First-principles data

With PBEsol+DMFT, we obtain for triclinic Cu3AgBi2O8 (copper silver bismuth oxide) (space group #2) a largest lasting moment of a d shell in the paramagnet of 0.439 μB, a largest instantaneous moment of a d shell of 0.865 μB and a mass enhancement of the quasiparticles of 2.374. With HSE06, we obtain for tin at the bismuth position (Sn_Bi) in tetragonal Cu2InBi2Se2O4 (space group #139) (substituted fraction x = 1/8) (remark: doubtful: it includes the strain energy of another functional's geometry) a substitution energy of 0.18 eV. With PBEsol, we obtain for the neutral tin vacancy (V_Sn) (site 1 of 3) in monoclinic Pb5Sn3SeTe7 (space group #8) (48 atoms per supercell, pure elements as reference) (remark: doubtful) a formation energy of 1.33 eV. Calculations on the (110) surface of rutile MoO2 (space group P42/mnm) (10.4 Å film) with HISS (remark: doubtful: it includes the strain energy of another functional's geometry) yield a surface energy of 1.78 J/m². Calculations on MgAl2O4 spinel with HISS yield a calculated widest gap near the Fermi level of 8.365 eV and a calculated gap between filled and empty levels of 8.365 eV. With r2SCAN+rVV10, we obtain for the neutral scandium vacancy (V_Sc) in trigonal Sc-Ru-Co-Ga compound Sc3RuCoGa4 (space group #143) (periodic cell with 27 atoms) a density of states within about 0.4 eV of the Fermi level of 0.566 states/eV per atom. Calculations on nickel at the silicon position (Ni_Si) in cubic Co2FeSi (cobalt iron silicide) (space group #225) (substituted fraction x = 1/8) with vdW-DF2 yield a substitution energy of -0.06 eV. Calculations on the (100) surface of V2Sn (space group I4/mmm) (4.8 Å film) with PBEsol yield a work function of 3.88 eV. With HSE06, we obtain for a neutral antimony-on-aluminum antisite (Sb_Al) (next to 4 As) in orthorhombic Al5As4Sb (space group #44) (30 atoms per supercell, pure elements as reference) a formation energy of 2.94 eV. With LDA, we obtain for the (11-20) face of trigonal LiTl2GaF6 (lithium thallium gallium fluoride) (space group #164) (8.8 Å thick) (remark: doubtful: it includes the strain energy of another functional's geometry) a surface energy of 0.22 J/m². With PBEsol, we obtain for the tetragonal Ru-Pt compound RuPt5(110) surface (space group #123) (3.9 Å thick) a surface energy of 2.39 J/m². With HSE06, we obtain for the monoclinic MgBiS2Br(100) surface (space group #12) (18.9 Å thick) a mean distance to the nearest neighbour of 2.563 Å, a distance between the film's outermost nuclei of 17.49 Å and a shortest distance between two atoms of 2.459 Å. Calculations on gold at the mercury position (Au_Hg) in orthorhombic Mg3HgSe4 (magnesium mercury selenide) (space group #31) (substituted fraction x = 1/4) with MACE-MPA-0 (machine-learned potential) yield a substitution energy of 0.88 eV. With HSE06, we obtain for the ThCr2Si2-type GdIr2Si2(100) surface (4.0 Å thick) (remark: not the ground state; doubtful: it includes the strain energy of another functional's geometry) a surface energy of 2.27 J/m². With PBEsol, we obtain for the orthorhombic Ti-Rh-Al compound TiRh6Al5(010) surface (space group #65) (12.6 Å thick) a surface energy of 1.88 J/m². Calculations on the neutral antimony vacancy (V_Sb) in tetragonal Ta2NbSb (tantalum niobium antimonide) (space group #131) (32 atoms per supercell, pure elements as reference) with PBEsol yield a formation energy of 5.27 eV. With MACE-MPA-0 (machine-learned potential), we obtain for a neutral calcium-on-gold antisite (Ca_Au) in cubic Ca-Au-In compound CaAu2In (space group #225) (32 atoms per supercell, pure elements as reference) a formation energy of 0.34 eV. With r2SCAN, we obtain for tetragonal Sc-Ru-Ga compound Sc3Ru2Ga (space group #123) a volume of 17.2 Å³ per atom. Calculations on a neutral sulfur-on-hafnium antisite (S_Hf) in trigonal Hf2Zr2NbS10 (hafnium zirconium niobium sulfide) (space group #164) (periodic cell with 45 atoms) with HSE06+D3(BJ) yield a density of states within about 0.4 eV of the Fermi level of 0.148 states/eV per atom. With PBEsol, we obtain for S substituting for C (next to 6 Ti) in Ti3NbC2N2 (space group R3m) (1 in 8) a substitution energy of -0.09 eV. With r2SCAN, we obtain for orthorhombic TaMo7Ga4C4 (tantalum molybdenum gallium carbide) (space group #39) (distant dopant pair) a density of states within about 0.4 eV of the Fermi level of 0.545 states/eV per atom and an interaction energy of the pair (negative for attraction) of 0.013 eV. Calculations on a (100)-oriented film of Mn2ZrGe2 (manganese zirconium germanide) (thickness: approx. 8 Å, indexing: ordered cell, substitution: Ni for outermost Mn) with AM05 yield a magnetic moment of 0.41 μB per atom. Calculations on SrH4N2 (space group I41/amd) with optPBE-vdW yield a calculated band gap of 2.33 eV. Calculations on YSc2Ti3Pt3 (space group Amm2) with rev-vdW-DF2 yield a calculated band gap of 0.00 eV.